- Hg2SSe in I-42d, (110) surface, 8.5 Å film: LDA E<sub>vac</sub> − E<sub>VBM</sub> 5.54 eV